* trigonal Pd2Al3 (space group P-3m1, #164), missing Pd atom: RPBE + transition-state theory with r2SCAN vibrations (remark: the same calculation in r2SCAN missed its lab check on diffusion in compounds; a lower path may exist) base-10 logarithm of the c-axis defect diffusivity in cm²/s at 300 °C -18.9
* monolayer MoS2 with 8.6 × 10¹⁴ cm⁻² of adsorbed chlorine, reaction HCl(g) → Cl(surface) + 1/2 H2(g), surface area of 1.40 nm² per cell: r2SCAN+rVV10 (remark: not checked against measurements; a rebuilt layer, which a real surface needn't reach) avg. reaction energy, zero to current coverage 0.98 eV